[r²SCAN+rVV10] GaBNP (space group P-6m2), +1% biaxial strain in the (0001) plane, other dimensions held: calculated smallest direct gap = 1.084 eV